First-principles data

compound & symmetry & case & theory & remark & surface energy per unit area [J/m^2] \\
\hline
(010)-oriented RbCo$_{3}$O$_{6}$ surface & No. 12 & 4.2-Å-thick slab & PET-OMat-S (machine-learned potential) & - & 0.88 \\
(11$\bar{2}$0)-oriented HfZr$_{2}$NbN$_{4}$ surface & No. 160 & 6.4-Å-thick slab & DFT-r2SCAN & - & 2.69 \\
(001)-oriented Ir$_{2}$In$_{5}$ surface & No. 15 & 7.6-Å-thick slab & DFT-PBEsol & - & 0.96 \\
(11$\bar{2}$0)-oriented LaTlSSe surface & No. 160 & 6.4-Å-thick slab & DFT-r2SCAN & - & 0.68 \\
(11$\bar{2}$0)-oriented CoNiCu$_{2}$ surface & No. 166 & 4.9-Å-thick slab & DFT-r2SCAN & doubtful: it includes the strain energy of another functional's geometry & 2.20 \\
Sc4Pd2CuIn & R-3m & (10-10) surface, 6.8 Å film & HSE12 & doubtful: it includes the strain energy of another functional's geometry & 1.41 \\
(001)-oriented NiTi$_{2}$O$_{5}$ surface & No. 63 & 4.9-Å-thick slab & LDA+U & doubtful: it includes the strain energy of another functional's geometry & 1.93 \\
SrPd2Sb & Pnma & (100) surface, 7.8 Å film & DFT-HSE06 & doubtful: it includes the strain energy of another functional's geometry & 0.99 \\
(111)-oriented Rh$_{6}$Al$_{2}$B surface & No. 225 & 13.5-Å-thick slab & DFT-PBEsol & - & 2.17 \\
(100)-oriented MgLa$_{2}$Y surface & No. 119 & 12.3-Å-thick slab & vdW-DF-cx & doubtful: it includes the strain energy of another functional's geometry & 1.08 \\
(11$\bar{2}$0)-oriented ZnTiF$_{6}$ surface & No. 148 & 13.3-Å-thick slab & DFT-PBEsol & - & 0.68 \\
Ca3RhGa3Ge2 & P-62m & (10-10) surface, 11.9 Å film & DFT-HSE06 & doubtful: it includes the strain energy of another functional's geometry & 0.93 \\
(110)-oriented ordered W$_{1.5}$Mo$_{0.5}$Cr surface & No. 123 & 8.6-Å-thick slab & DFT-HSE06 & doubtful: it includes the strain energy of another functional's geometry & 3.67 \\
(10$\bar{1}$1)-oriented Ir$_{2}$PdSn$_{4}$ surface & No. 166 & 10.8-Å-thick slab & DFT-HSE06 & doubtful: it includes the strain energy of another functional's geometry & 1.02 \\
(001)-oriented AgCuO$_{2}$ surface & No. 14 & 9.6-Å-thick slab & DFT (LDA) & doubtful: it includes the strain energy of another functional's geometry & 0.94 \\
(110)-oriented HfAuAg surface & No. 123 & 9.9-Å-thick slab & DFT-r2SCAN & - & 1.27 \\